At the GAM level, an indium-for-copper substitution (site 1 of 2) in Sr<sub>2</sub>Cu<sub>3</sub>O<sub>5</sub> (Cmmm, #65) (1-in-12 replacement) shows a density of states within about 0.4 eV of the Fermi energy of 0.222 states/eV per atom.
At the PBEsol level, MnAu<sub>2</sub>Al (P4/mmm, #123) (remark: not the ground state) shows a density of states within about 0.4 eV of the Fermi energy of 0.581 states/eV per atom, a spin polarization around the Fermi energy of -38.51 % and a highest spin moment of any atom of 3.727 Bohr magnetons.